Computed values

r2SCAN predicts that lanthanum zinc germanide (La2Zn3Ge6) (Cmcm, #63) has an intraband plasma frequency of 2.39 eV, a √⟨v_F²⟩ of 4.20 ×10⁵ m/s, a ρ0 × λ of 42.8 ×10⁻¹⁶ Ω m², a smallest intraband plasma frequency of 1.35 eV, a largest principal plasma frequency of 2.84 eV and a figure of merit ρλ along the optimal transport axis of 33.0 ×10⁻¹⁶ Ω m².

r2SCAN predicts that Mg3Ru2PtSn3 (P-62m) has an intraband plasma frequency of 3.67 eV, a √⟨v_F²⟩ of 4.81 ×10⁵ m/s, a ρ0 × λ of 18.5 ×10⁻¹⁶ Ω m², a smallest intraband plasma frequency of 3.30 eV, a largest principal plasma frequency of 3.85 eV and a figure of merit ρλ along the optimal transport axis of 17.5 ×10⁻¹⁶ Ω m².

r2SCAN+rVV10 gives tin selenide (SnSe) (Fmm2, #42) an intraband plasma frequency of 0.93 eV, a √⟨v_F²⟩ of 4.63 ×10⁵ m/s, a ρ0 × λ of 274 ×10⁻¹⁶ Ω m², a smallest intraband plasma frequency of 0.83 eV, a largest principal plasma frequency of 1.06 eV and a figure of merit ρλ along the optimal transport axis of 204 ×10⁻¹⁶ Ω m².

r2SCAN gives Ba2PdPt2 intermetallic (Immm, #71) an intraband plasma frequency of 1.98 eV, a √⟨v_F²⟩ of 3.75 ×10⁵ m/s, a ρ0 × λ of 54.0 ×10⁻¹⁶ Ω m², a smallest intraband plasma frequency of 1.50 eV, a largest principal plasma frequency of 2.26 eV and a figure of merit ρλ along the optimal transport axis of 39.1 ×10⁻¹⁶ Ω m².

r2SCAN predicts that Zr2Ru3Al intermetallic (P4/mmm, #123) has an intraband plasma frequency of 4.99 eV, a √⟨v_F²⟩ of 7.27 ×10⁵ m/s, a ρ0 × λ of 14.9 ×10⁻¹⁶ Ω m², a smallest intraband plasma frequency of 4.70 eV, a largest principal plasma frequency of 5.14 eV and a figure of merit ρλ along the optimal transport axis of 14.4 ×10⁻¹⁶ Ω m².

r2SCAN predicts that LaMnSi (P4/nmm) has an intraband plasma frequency of 1.17 eV, a √⟨v_F²⟩ of 1.96 ×10⁵ m/s, a ρ0 × λ of 78.3 ×10⁻¹⁶ Ω m², a smallest intraband plasma frequency of 1.03 eV, a largest principal plasma frequency of 1.24 eV and a figure of merit ρλ along the optimal transport axis of 73.5 ×10⁻¹⁶ Ω m².

r2SCAN predicts that MnPt2Sn4 intermetallic (R-3m, #166) has an intraband plasma frequency of 4.08 eV, a √⟨v_F²⟩ of 7.77 ×10⁵ m/s, a ρ0 × λ of 23.6 ×10⁻¹⁶ Ω m², a smallest intraband plasma frequency of 2.00 eV, a largest principal plasma frequency of 4.79 eV and a figure of merit ρλ along the optimal transport axis of 17.1 ×10⁻¹⁶ Ω m².

r2SCAN gives dysprosium iron carbide (Dy2FeC4) (Ibam, #72) an intraband plasma frequency of 0.56 eV, a √⟨v_F²⟩ of 2.10 ×10⁵ m/s, a ρ0 × λ of 359 ×10⁻¹⁶ Ω m², a smallest intraband plasma frequency of 0.42 eV, a largest principal plasma frequency of 0.73 eV and a figure of merit ρλ along the optimal transport axis of 221 ×10⁻¹⁶ Ω m².

r2SCAN gives PuPt2Si2 (P4/nmm) an intraband plasma frequency of 2.65 eV, a √⟨v_F²⟩ of 2.41 ×10⁵ m/s, a ρ0 × λ of 19.9 ×10⁻¹⁶ Ω m², a smallest intraband plasma frequency of 1.53 eV, a largest principal plasma frequency of 3.06 eV and a figure of merit ρλ along the optimal transport axis of 15.7 ×10⁻¹⁶ Ω m².

r2SCAN gives La2Pd3Ga2 (Cmcm) an intraband plasma frequency of 2.86 eV, a √⟨v_F²⟩ of 3.37 ×10⁵ m/s, a ρ0 × λ of 22.4 ×10⁻¹⁶ Ω m², a smallest intraband plasma frequency of 2.34 eV, a largest principal plasma frequency of 3.40 eV and a figure of merit ρλ along the optimal transport axis of 16.1 ×10⁻¹⁶ Ω m².

r2SCAN predicts that scandium titanium zinc oxide (Sc2TiZnO) (P4/mmm, #123) has an intraband plasma frequency of 1.94 eV, a √⟨v_F²⟩ of 2.04 ×10⁵ m/s, a ρ0 × λ of 29.7 ×10⁻¹⁶ Ω m², a smallest intraband plasma frequency of 1.89 eV, a largest principal plasma frequency of 2.03 eV and a figure of merit ρλ along the optimal transport axis of 28.6 ×10⁻¹⁶ Ω m².

r2SCAN gives Sc6GeSe5 (C2/m, #12) an intraband plasma frequency of 4.03 eV, a √⟨v_F²⟩ of 5.01 ×10⁵ m/s, a ρ0 × λ of 16.1 ×10⁻¹⁶ Ω m², a smallest intraband plasma frequency of 3.75 eV, a largest principal plasma frequency of 4.26 eV and a figure of merit ρλ along the optimal transport axis of 14.8 ×10⁻¹⁶ Ω m².

r2SCAN gives scandium ruthenium boride (Sc2RuB6) (Pbam, #55) an intraband plasma frequency of 1.88 eV, a √⟨v_F²⟩ of 3.59 ×10⁵ m/s, a ρ0 × λ of 55.1 ×10⁻¹⁶ Ω m², a smallest intraband plasma frequency of 1.24 eV, a largest principal plasma frequency of 2.20 eV and a figure of merit ρλ along the optimal transport axis of 41.7 ×10⁻¹⁶ Ω m².

r2SCAN predicts that Ni2Cu3Zn4 intermetallic (C2/m, #12) has an intraband plasma frequency of 6.63 eV, a √⟨v_F²⟩ of 8.31 ×10⁵ m/s, a ρ0 × λ of 9.76 ×10⁻¹⁶ Ω m², a smallest intraband plasma frequency of 5.60 eV, a largest principal plasma frequency of 7.53 eV and a figure of merit ρλ along the optimal transport axis of 7.89 ×10⁻¹⁶ Ω m².

r2SCAN gives ZrNb3Ir6 intermetallic (P2_1/m, #11) an intraband plasma frequency of 3.39 eV, a √⟨v_F²⟩ of 3.56 ×10⁵ m/s, a ρ0 × λ of 17.5 ×10⁻¹⁶ Ω m², a smallest intraband plasma frequency of 2.76 eV, a largest principal plasma frequency of 4.27 eV and a figure of merit ρλ along the optimal transport axis of 12.1 ×10⁻¹⁶ Ω m².

r2SCAN gives CaIn4 intermetallic (C2/m, #12) an intraband plasma frequency of 3.45 eV, a √⟨v_F²⟩ of 6.70 ×10⁵ m/s, a ρ0 × λ of 29.9 ×10⁻¹⁶ Ω m², a smallest intraband plasma frequency of 2.86 eV, a largest principal plasma frequency of 3.87 eV and a figure of merit ρλ along the optimal transport axis of 25.4 ×10⁻¹⁶ Ω m².

r2SCAN gives titanium platinum antimonide (Ti5PtSb3) (P6_3/mcm, #193) an intraband plasma frequency of 2.42 eV, a √⟨v_F²⟩ of 2.67 ×10⁵ m/s, a ρ0 × λ of 23.8 ×10⁻¹⁶ Ω m², a smallest intraband plasma frequency of 2.10 eV, a largest principal plasma frequency of 2.95 eV and a figure of merit ρλ along the optimal transport axis of 16.0 ×10⁻¹⁶ Ω m².

r2SCAN predicts that In4Ga3Sn intermetallic (Pc, #7) has an intraband plasma frequency of 5.14 eV, a √⟨v_F²⟩ of 7.67 ×10⁵ m/s, a ρ0 × λ of 15.5 ×10⁻¹⁶ Ω m², a smallest intraband plasma frequency of 4.98 eV, a largest principal plasma frequency of 5.33 eV and a figure of merit ρλ along the optimal transport axis of 14.5 ×10⁻¹⁶ Ω m².

r2SCAN+U gives AgMn3(CO3)4 (R32, #155) an intraband plasma frequency of 0.97 eV, a √⟨v_F²⟩ of 1.17 ×10⁵ m/s, a ρ0 × λ of 65.3 ×10⁻¹⁶ Ω m², a smallest intraband plasma frequency of 0.86 eV, a largest principal plasma frequency of 1.02 eV and a figure of merit ρλ along the optimal transport axis of 62.0 ×10⁻¹⁶ Ω m².

r2SCAN predicts that Zr3NiIr2Ga2Al (Amm2, #38) has an intraband plasma frequency of 3.54 eV, a √⟨v_F²⟩ of 4.36 ×10⁵ m/s, a ρ0 × λ of 19.2 ×10⁻¹⁶ Ω m², a smallest intraband plasma frequency of 1.57 eV, a largest principal plasma frequency of 5.69 eV and a figure of merit ρλ along the optimal transport axis of 7.92 ×10⁻¹⁶ Ω m².

r2SCAN gives scandium palladium silicide (Sc3PdSi3) (C2/m, #12) an intraband plasma frequency of 2.56 eV, a √⟨v_F²⟩ of 3.37 ×10⁵ m/s, a ρ0 × λ of 26.7 ×10⁻¹⁶ Ω m², a smallest intraband plasma frequency of 2.20 eV, a largest principal plasma frequency of 3.06 eV and a figure of merit ρλ along the optimal transport axis of 19.8 ×10⁻¹⁶ Ω m².

r2SCAN+rVV10 predicts that CuPd5Te8 (F-43m) has an intraband plasma frequency of 3.23 eV, a √⟨v_F²⟩ of 4.05 ×10⁵ m/s and a ρ0 × λ of 20.5 ×10⁻¹⁶ Ω m².

r2SCAN gives LaNiAuAl2 intermetallic (P4/nmm, #129) an intraband plasma frequency of 4.14 eV, a √⟨v_F²⟩ of 4.28 ×10⁵ m/s, a ρ0 × λ of 13.3 ×10⁻¹⁶ Ω m², a smallest intraband plasma frequency of 3.09 eV, a largest principal plasma frequency of 4.58 eV and a figure of merit ρλ along the optimal transport axis of 10.5 ×10⁻¹⁶ Ω m².

r2SCAN gives yttrium ruthenium germanide (Y2Ru3Ge5) (Ibam, #72) an intraband plasma frequency of 1.44 eV, a √⟨v_F²⟩ of 3.37 ×10⁵ m/s, a ρ0 × λ of 87.1 ×10⁻¹⁶ Ω m², a smallest intraband plasma frequency of 0.79 eV, a largest principal plasma frequency of 1.93 eV and a figure of merit ρλ along the optimal transport axis of 53.0 ×10⁻¹⁶ Ω m².

r2SCAN predicts that ZrFeCo2 intermetallic (R-3m, #166) has an intraband plasma frequency of 2.66 eV, a √⟨v_F²⟩ of 1.89 ×10⁵ m/s, a ρ0 × λ of 15.9 ×10⁻¹⁶ Ω m², a smallest intraband plasma frequency of 2.56 eV, a largest principal plasma frequency of 2.84 eV and a figure of merit ρλ along the optimal transport axis of 13.8 ×10⁻¹⁶ Ω m².

r2SCAN predicts that La3IrAg intermetallic (P-1, #2) has an intraband plasma frequency of 2.40 eV, a √⟨v_F²⟩ of 2.73 ×10⁵ m/s, a ρ0 × λ of 25.0 ×10⁻¹⁶ Ω m², a smallest intraband plasma frequency of 2.25 eV, a largest principal plasma frequency of 2.57 eV and a figure of merit ρλ along the optimal transport axis of 22.4 ×10⁻¹⁶ Ω m².

r2SCAN gives EuNi2B2C (I4/mmm, #139) an intraband plasma frequency of 3.14 eV, a √⟨v_F²⟩ of 2.68 ×10⁵ m/s, a ρ0 × λ of 15.5 ×10⁻¹⁶ Ω m², a smallest intraband plasma frequency of 2.83 eV, a largest principal plasma frequency of 3.29 eV and a figure of merit ρλ along the optimal transport axis of 13.7 ×10⁻¹⁶ Ω m².

r2SCAN predicts that strontium zinc germanide (Sr3Zn2Ge4) (C2/m, #12) has an intraband plasma frequency of 2.26 eV, a √⟨v_F²⟩ of 5.10 ×10⁵ m/s, a ρ0 × λ of 54.7 ×10⁻¹⁶ Ω m², a smallest intraband plasma frequency of 1.08 eV, a largest principal plasma frequency of 3.10 eV and a figure of merit ρλ along the optimal transport axis of 32.7 ×10⁻¹⁶ Ω m².

r2SCAN predicts that TiCoIrGa intermetallic (F-43m, #216) has an intraband plasma frequency of 3.08 eV, a √⟨v_F²⟩ of 4.00 ×10⁵ m/s and a ρ0 × λ of 21.9 ×10⁻¹⁶ Ω m².

r2SCAN gives yttrium iron iridium boride (Y2Fe2Ir3B4) (Fmmm, #69) an intraband plasma frequency of 2.31 eV, a √⟨v_F²⟩ of 2.81 ×10⁵ m/s, a ρ0 × λ of 29.0 ×10⁻¹⁶ Ω m², a smallest intraband plasma frequency of 2.12 eV, a largest principal plasma frequency of 2.50 eV and a figure of merit ρλ along the optimal transport axis of 23.1 ×10⁻¹⁶ Ω m².

r2SCAN gives yttrium scandium arsenide (YSc3As4) (Cmmm, #65) an intraband plasma frequency of 2.20 eV, a √⟨v_F²⟩ of 6.32 ×10⁵ m/s, a ρ0 × λ of 66.8 ×10⁻¹⁶ Ω m², a smallest intraband plasma frequency of 2.11 eV, a largest principal plasma frequency of 2.36 eV and a figure of merit ρλ along the optimal transport axis of 58.7 ×10⁻¹⁶ Ω m².

r2SCAN gives Ti6SiBi2 (P-62m, #189) an intraband plasma frequency of 1.25 eV, a √⟨v_F²⟩ of 1.36 ×10⁵ m/s, a ρ0 × λ of 50.1 ×10⁻¹⁶ Ω m², a smallest intraband plasma frequency of 1.21 eV, a largest principal plasma frequency of 1.32 eV and a figure of merit ρλ along the optimal transport axis of 44.0 ×10⁻¹⁶ Ω m².